Task: estimate the DFT-PBE result for the (111) surface of B2 ZnSc (Pm-3m).
Answer: γ_surf 1.44 J m⁻²

Task: estimate the DFT-r2SCAN result for the (110) surface of Au2ZrGa (Fm-3m).
Answer: γ_surf 1.00 J m⁻²